Task: estimate the r²SCAN result for missing O atom with 2 H atoms added, near the boundary of amorphous Al2O3 on amorphous SiO2 (2.6 Å into the amorphous Al2O3 from interface 1) (remark: one site in one model; a metastable level in HSE06; the passivant doesn't stay bonded at the defect; an unsure charge correction; the same calculation in HSE06 missed its lab check).
Answer: transition level above valence band of amorphous Al2O3 (+4/+3) 2.45 eV